DFT results

formula	space group	case	method	remark	result
hexagonal NiTiC	#189	-	PBEsol+DMFT	-	largest paramagnetic-state d-shell local moment at long times 0.067 μB; largest instantaneous d-shell magnetic moment 1.560 μB; quasiparticle mass enhancement 1/Z 1.197
tetragonal AuRaSF	#129	using the RaAgSF cell parameters	HISS	-	theoretical band gap E_g 1.59 eV
monoclinic Ni7CoTi4	#10	-	DFT-r2SCAN	-	average distance from Co to its 6 nearest neighbors 2.351 angstrom; average distance from Ni to its 6 nearest neighbors 2.346 angstrom
CsCl-type CoSi	Pm-3m	-0.75% biaxial strain in the (001) plane	DFT (LDA)	-	net spin moment 0.13 μ_B/atom
trigonal ZnCa2F6	#164	-	DFT-r2SCAN	without LO-TO splitting	ω_max(Γ) 511 1/cm
Ba3Lu4O9	R32	-2% biaxial strain in the (0001) plane	DFT-r2SCAN	-	average in-plane stress (σ_xx + σ_yy)/2 (tensile > 0) -5.617 GPa
tetragonal AgK2CsO2	#139	-	DFT-HSE06	-	average volume per atom 24.3 Å³/atom
cubic Sc3Sb	#223	-	DFT-r2SCAN	without LO-TO splitting	ω_max(Γ) 311 1/cm
Hf3SiO8	Immm	-	DFT-PBEsol	doubtful: two programs disagree under PBEsol	static dielectric constant κ 37.6
CaCo2O6	P-31m	+2.25% uniaxial strain along [11-20]	DFT-r2SCAN	-	average volume per atom 11.3 Å³/atom
LaInSe2	Pmn21	-	LAK	-	enthalpy of formation -1.55 eV per atom
rhombohedral SiSbSe3	#148	-	r2SCAN+D3(BJ)	-	lowest q = 0 optical phonon frequency ν_opt (minus sign if imaginary) 35.10 1/cm